Y3ScO6 in #148, substitutional As impurity at the Sc site (site 1 of 2), on 1 of 4 sublattice sites; DFT (LDA); calculated largest energy gap near the Fermi level 3.110 eV; calculated energy gap between occupied and unoccupied states 3.110 eV
LiH3O2 in #12; HSE06+D3(BJ); calculated largest energy gap near the Fermi level 6.820 eV; calculated energy gap between occupied and unoccupied states 6.820 eV
Cd6SeTe5 in #146, substitutional Bi impurity at the Cd site (site 4 of 4), on 1 of 12 sublattice sites; hybrid DFT (HSE06); calculated largest energy gap near the Fermi level 1.408 eV; calculated energy gap between occupied and unoccupied states 0.000 eV
K3NbO8 in I-42m, Ba substituting for K (8-fold site), 1 in 12; DFT (r2SCAN); calculated largest energy gap near the Fermi level 2.996 eV; calculated energy gap between occupied and unoccupied states 0.000 eV